formula, symmetry, functional, remark, net spin moment [μB per atom]
hexagonal NbCo2As3, P-6m2, r²SCAN+rVV10, the magnetic order is undecided, 0.00
IrTaNbO7, Cc, r²SCAN+rVV10, -, 0.00